First-principles data

DFT (r2SCAN) run on Ti2Nb3Ga3 (P6_3/mcm) finished: density = 7.35 g/cm3, energy above the convex hull of competing phases = 64 meV atom⁻¹, cohesive energy E_c = 5.06 eV atom⁻¹, DOS at E_F = 0.77 per eV per atom
DFT-PBEsol run on NaLiHfZr3N6 (P3_112), (2-1-14) face finished: E_surf = 1.14 J/m2
DFT (r2SCAN) run on Mg3TeO6 (R-3), neutral missing O atom finished: change in total cell magnetization due to one vacancy = 0.00 μ_B
r2SCAN+rVV10 run on KLa3TeSe2 (P4/nmm) finished: density = 4.86 g/cm3, energy above the convex hull of competing phases = 66 meV atom⁻¹, cohesive energy E_c = 4.83 eV atom⁻¹, DOS at E_F = 0.57 per eV per atom